First-principles data

| formula | case | method | remark | minimum bond length at the O atom (O–Mo bond) [angstrom] | Q_Bader(O) [e] |
|---|---|---|---|---|---|
| interstitial O in a metal/insulator/metal stack of amorphous SiO2 between Mo(110) electrodes, with 1.8 more O per nm² | embedded 3.3 Å in the electrode at interface 1, 8.9×10¹³ cm⁻² | r2SCAN meta-GGA | one site in one model | 1.98 | -1.29 |
| extra O atom at an interstitial site in a stack of monoclinic HfO2(010) between Mo(110) electrodes | embedded 3.4 Å in the electrode at interface 1, 9.4×10¹³ cm⁻² | r2SCAN meta-GGA | one site in one model | 1.96 | -1.27 |